| crystal | symmetry | case | method | remark | result |
|---|---|---|---|---|---|
| 2Ha-TaSe2 | - | Sb dopant on a Ta site (SbTa), site fraction 1/8 | rev-vdW-DF2 | doubtful: the cells may differ in a second way, such as a distortion that only some of them made, so their differences needn't come from the stated change | density of electronic states g(E) within roughly 0.4 eV on either side of the Fermi level 0.600 states/eV per atom |
| Sr4YTe5(1 1 0) surface | I4/m | 21.7 Å thick | DFT-PBEsol | - | density of electronic states g(E) within roughly 0.2 eV on either side of the Fermi level 0.315 states/eV per atom |
| YPd6Zn5 | Cmmm | - | DFT-HSE06 | doubtful: it includes the strain energy of another functional's geometry | formation energy per atom -0.76 eV per atom |
| ZnSnSb2 | I-42d | Pb substituting for Zn, 1 in 10 | DFT-HSE06 | doubtful | total spin magnetic moment of the cell 0.000 Bohr magnetons |
| Zr4SiC2P(11-20) surface | P-6m2 | 6.7 Å thick | DFT-HSE06 | - | density of electronic states g(E) within roughly 0.2 eV on either side of the Fermi level 0.429 states/eV per atom |
| Cs2KMoCl6 | Fm-3m | - | DFT-PBEsol | - | theoretical VBM–CBM gap 1.36 eV |
| VAlO3 | P21/m | (100) surface, 4.9 Å film | HISS | not the ground state | magnetic moment per atom 0.40 μB per atom |
| HfRhCuZn | F-43m | - | DFT (LDA) | - | density of electronic states g(E) within roughly 0.2 eV on either side of the Fermi level 0.670 states/eV per atom; avg. Fermi velocity vF 4.565 10⁵ m/s |